monoclinic (P21/c) ZrO2 with Al on 6.25% and Sc on 6.25% of cation sites and compensating vacancies on 3.12% of O sites, 0 GPa, Zr28Al2Sc2O62 quasirandom supercell, single configuration; HSE06 (remark: not checked against measurements); mean optical permittivity 4.36
HfO2 with the monoclinic P21/c structure and dual cation substitution by Ca (6.25%) and Mo (6.25%), 0 GPa, Hf28Ca2Mo2O64 quasirandom supercell, single configuration; HSE06 (remark: not checked against measurements); mean optical permittivity 4.39
P42/nmc tetragonal Hf0.5Zr0.5O2, Tm on 18.8% of cation sites, compensating O vacancies on 4.69% of O sites, 0 GPa, Hf13Zr13Tm6O61 quasirandom supercell, single configuration; r²SCAN+rVV10 (remark: not checked against measurements; nearer to cubic than to tetragonal); mean optical permittivity 4.75
P42/nmc tetragonal modification of ZrO2, film constrained in plane to the (011) net of the polar phase, biaxially strained by +3%, in its own energetically favored orientation; LDA (remark: not checked against measurements; the tetragonal cell is distorted, and is tetragonal only on average); mean optical permittivity 5.43
tetragonal (P42/nmc) Hf0.5Zr0.5O2 with In on 18.8% of the cation sites and compensating vacancies on 4.69% of the O sites, stress-free, one quasi-random Hf13Zr13In6O61 cell; PBEsol (remark: not checked against measurements; the tetragonal cell is distorted, and is tetragonal only on average; nearer to cubic than to tetragonal); mean optical permittivity 5.27
monoclinic (P21/c) HfO2 with Sc on 6.25% of the cation sites and W on 3.12% of the cation sites, stress-free, one quasi-random Hf29Sc2WO64 cell; r²SCAN+rVV10 (remark: not checked against measurements); mean optical permittivity 4.66
P42/nmc tetragonal HfO2, Ba on 6.25% of cation sites, compensating O vacancies on 3.12% of O sites, in-plane lattice fixed to the polar phase's (001) plane at +2% biaxial strain, most stable orientation of this phase, one Hf30Ba2O62 special quasirandom structure; PBEsol (remark: not checked against measurements; the tetragonal cell is distorted, and is tetragonal only on average); mean optical permittivity 5.01
P42/nmc tetragonal HfO2, Sc on 6.25% of cation sites, compensating O vacancies on 1.56% of O sites, in-plane lattice fixed to the polar phase's (001) plane at -3% biaxial strain, most stable orientation of this phase, one Hf30Sc2O63 special quasirandom structure; r2SCAN (remark: not checked against measurements; the tetragonal cell is distorted, and is tetragonal only on average); mean optical permittivity 4.68